DFT results

With PBE0-D3(BJ), we obtain for the gas-phase reaction AlH2(iPr-amd) → AlH(CH3CH(CH3)NC(CH2)NCH(CH3)CH3) + H2 (iPr-amd: N,N'-diisopropylacetamidinate) (remark: not checked against measurements) a reaction enthalpy at 298 K of 165.9 kJ/mol and a reaction entropy at 298 K and 1 bar of 100 J/(mol K). With r²SCAN+rVV10, we obtain for Pca2₁ Hf₀.₅Zr₀.₅O₂ with 12.5% Sc on cation sites, compensated by vacancies on 3.12% of O sites (stress-free, one quasi-random Hf14Zr14Sc4O62 cell, single domain, axis 1 the long one and 3 along the polarization as counted from fluorite) (remark: not checked against measurements) an elastic constant C11 of 310 GPa, an elastic constant C22 of 399 GPa, an elastic constant C33 of 406 GPa, an elastic constant C23 of 136 GPa, an elastic constant C13 of 99 GPa and an elastic constant C12 of 144 GPa. Calculations on the gas-phase ligand exchange Pt(MeCp)(CH3)3 + AlCl3 → Pt(CH3)3Cl + Al(MeCp)Cl2 with transition-state theory with Eckart tunneling on r²SCAN-D4//ωB97X-D3(BJ) (remark: not checked against measurements; in ωB97M-V at 300 °C it's limited by the products' separation, so only an upper bound; overstated, as the saddle lies below the reactants) yield a log10 of the rate constant in cm³ molecule⁻¹ s⁻¹ (100 °C, high-pressure limit) of -20.1, a log10 of the rate constant in cm³ molecule⁻¹ s⁻¹ (200 °C, high-pressure limit) of -17.6, a log10 of the rate constant in cm³ molecule⁻¹ s⁻¹ (300 °C, high-pressure limit) of -15.9 and a log10 of the rate constant in cm³ molecule⁻¹ s⁻¹ (400 °C, high-pressure limit) of -14.8. With ωB97M-V//r²SCAN+rVV10, we obtain for Hf(NMe2)4 adsorbed on GaN(0001), with NH2 on three in four of the top Ga atoms and NH3 on the rest (coverage 0.95 per nm², intact) (remark: not checked against measurements; the slab has an unscreened polarization field) an adsorption energy (negative if bound) of -0.82 eV. Calculations on a surface O atom (bonded to H and Si, and to Al of the adsorbate; donating an H bond to O; level with the adsorbate-free surface's top heavy atom) beside intact adsorbed AlEt3 on Si(100)(2×1) with 0.5 ML OH and 0.5 ML H paired on each dimer, with OH confined to one side of the row (coverage 0.85 per nm²) with r²SCAN+rVV10 yield a bond length O-H of 0.98 Å, a bond length O-Si of 1.72 Å, a bond length O-Al (to the adsorbate) of 1.95 Å and a hydrogen-bond length from H to its acceptor (donated to O) of 2.03 Å. Calculations on a (0001) slab in vacuum with 4 cation layers cleaved from bulk wurtzite ZnO (space group P6_3mc) (2×2 cell, with 2 × (F⁻ added on the positive face and H⁺ added on the negative face) per 36 Å² cell) with r²SCAN+rVV10 (remark: not checked against measurements) yield a mean bond length of O bound to 3 cations (at the polarization's negative face) of 1.89 Å, a mean Bader charge of O bound to 3 cations (at the polarization's negative face) of -1.25 e, a mean bond length of OH bound to 3 cations (at the polarization's negative face) of 2.05 Å and a mean Bader charge of OH bound to 3 cations (at the polarization's negative face) of -0.65 e. With HSE06-D3(BJ)//r²SCAN+rVV10, we obtain for the reaction O-[C3H9Si]* + MoF6 → O-MoF5* + [C3H9Si]F at a full inhibitor layer of (dimethylamino)trimethylsilane (bound by SiMe3(NMe2) + H* → SiC3H9* + C2H7N; 2.8 per nm²), less one molecule per cell, on amorphous SiO2 with 4.1 OH per nm² (1.45 nm² cell) (remark: not checked against measurements; one patch of a glass that a learned potential made; the slab has a lower form) a reaction energy (from the separated reactants to the adsorbed products) of -0.45 eV. Calculations on gaseous GaH3(SMe2)⁺ (doublet, in loosely held pieces, cation of: (dimethyl sulfide)trihydridogallium) with ωB97X-D3(BJ) (remark: DFT may falsely share the charge between the ion's pieces) yield a Hirshfeld charge on the Ga atom of 0.54 e and a Hirshfeld spin population on the Ga atom of 0.27. Calculations on the gas-phase Ga(C₂H₅)₃ + AlH₃ ligand-exchange product complex before dissociation into GaH(C₂H₅)₂ and AlH₂(C₂H₅) (singlet) with PBE0-D3(BJ)//ωB97X-D3(BJ) (remark: not checked against measurements) yield an enthalpy at 298 K relative to the separated reactants of -143.4 kJ/mol. With ωB97M-V//ωB97X-D3(BJ), we obtain for gaseous FeO(OH)2 (name: dihydroxooxoiron) a O 2p share of the extra electron's orbital in the relaxed anion of 90 %, a Fe 3d share of the extra electron's orbital in the relaxed anion of 8 % and a root-mean-square radius of the extra electron's orbital in the relaxed anion of 1.2 Å. With DFT (PBEsol), we obtain for Pd diffusion along the Σ9 (221)[1-10] symmetric tilt grain boundary in fcc Au (remark: the same calculation in r2SCAN missed its lab check) a migration barrier of the pair of substitutional Pd and a vacancy on Au sites (along [1-10]) of 0.75 eV and a migration barrier of the pair of substitutional Pd and a vacancy on Au sites (along [11-4]) of 0.76 eV. Calculations on Y on Sn's site in rutile SnO2 (P42/mnm) (in its lowest form at each charge) with hybrid DFT (HSE06) (remark: the supercell may bias an open shell's anisotropy; not checked against measurements) yield a change in formation energy at a hydrostatic volume change of -1.5% (charge 0) of 210 meV, a change in formation energy at a hydrostatic volume change of +1.5% (charge 0) of -205 meV, a change in formation energy at -2% biaxial strain in the (001) plane (charge 0) of 305 meV, a change in formation energy at +2% biaxial strain in the (001) plane (charge 0) of -276 meV, a change in formation energy at -1% strain under uniaxial stress along [100] (charge 0) of 28 meV and a change in formation energy at +1% strain under uniaxial stress along [100] (charge 0) of -32 meV.